DFT results

crystal  space group  case  theory  remark  result
NbSi₂  P6₂22  -  RPBE + defect scattering theory  not checked against measurements; this defect holds the excess only below a site fraction of about 3e-13 at 400 °C  residual resistivity per at.% of excess Nb (dilute limit, with Si vacancy as the compensating defect) 151 μΩ cm
Al3Nb  I4/mmm  D022 structure  RPBE + defect scattering theory  not checked against measurements; only the initial slope, as a whole at.% may add far less; may not be converged with the cell's size  residual resistivity per at.% of excess Nb (dilute limit, with Nb on Al's site as the compensating defect, at the 2b Al site) 136 μΩ cm